Calculated properties

| formula | space group | case | theory | cell volume per atom [Å^3/atom] |
|---|---|---|---|---|
| CsFeMo2O8 | P-3m1 | - | SCAN | 19 |
| Fe₂HfO₆Sr | R3 | +2% biaxial strain in the (0001) plane | r2SCAN meta-GGA | 12 |